InSeO3F in P21/m; SevenNet-l3i5 (machine-learned potential) (remark: doubtful: the cell is unstable against strain in DFT); bulk modulus 70 GPa
AgCuGa2O4 in P-6m2; PBEsol+U; bulk modulus 158 GPa
SnAg2BaS3Se in P1; PET-MAD-S 1.6 (machine-learned potential); bulk modulus 36 GPa
Pb3SnGe4 in P3m1; PET-MAD-S 1.6 (machine-learned potential); bulk modulus 44 GPa
IrNb8 in I4/mmm; DFT (PBEsol); bulk modulus 206 GPa
Hg2CdMgS4 in I-42m; DFT (PBEsol); bulk modulus 60 GPa
Sn2RuMn5Sc4 in C2/m; PET-OMat-S (machine-learned potential); bulk modulus 49 GPa
NaRbTa2S4 in P-3m1; DFT (PBEsol); bulk modulus 83 GPa